First-principles data

Pt2BaSb2 [C2/m], (11-1)-oriented surface, terminated by Sb over Pt | r2SCAN | work function φ: 3.46 eV
cubic Laves phase Al2Er, (110)-oriented surface, terminated by a half-occupied layer of Al over ErAl | r2SCAN | work function φ: 4.00 eV
PtPd2Co [P4mm], (101)-oriented surface, terminated by Co over Pt | r2SCAN | work function φ: 4.79 eV
AuFe2MnN [P4/mmm], (101)-oriented surface, terminated by a half-occupied layer of MnFe over FeAuN | r2SCAN | work function φ: 3.78 eV
VTa3O8 [Cm], (010)-oriented surface, terminated by a half-occupied layer of VTa3O8 over VTa3O8 | r2SCAN | work function φ: 3.65 eV
C15 NbCr2 [Fd-3m], (110) surface, ending in Cr over NbCr | r2SCAN | work function φ: 4.18 eV
MgCu2-type Ni2Y, (111)-oriented surface, terminated by a half-occupied layer of Ni over Y | r2SCAN | work function φ: 3.19 eV
D022-Ga3Ti [I4/mmm], (001)-oriented surface, terminated by 2 Ga over TiGa | r2SCAN | work function φ: 4.56 eV
TaFe2 [P63/mmc], (10-11) surface, ending in 2 Fe over Fe | r2SCAN | work function φ: 4.27 eV
CoRh4Ga3 [Pmmm], (010) surface, ending in Rh2Ga2 over CoRh2Ga | r2SCAN | work function φ: 4.79 eV
TiNiSi-type NiMnGe, (001)-oriented surface, terminated by Mn over Ge | r2SCAN | work function φ: 4.43 eV
SnGa5SrBa4 [P-6m2], (10-11)-oriented surface, terminated by Ba (out of BaSr) over Ga (out of BaGa) and BaGa | r2SCAN | work function φ: 2.12 eV
AlMnFe2 [I4mm], (101)-oriented surface, terminated by a half-occupied layer of Fe over Al | r2SCAN | work function φ: 3.96 eV
PtLi2Sb [F-43m], (110)-oriented surface, terminated by PtLi2Sb over PtLi2Sb | r2SCAN | work function φ: 4.09 eV
Ga2NiZr6 [P-62m], (0001)-oriented surface, terminated by Zr3Ni over Zr3Ga2 | r2SCAN | work function φ: 3.32 eV
Sn10Ir4La5 [P4/mbm], (210)-oriented surface, terminated by Sn (out of LaSn) over LaIrSn (out of LaIr2Sn2) and LaSn | r2SCAN | work function φ: 3.70 eV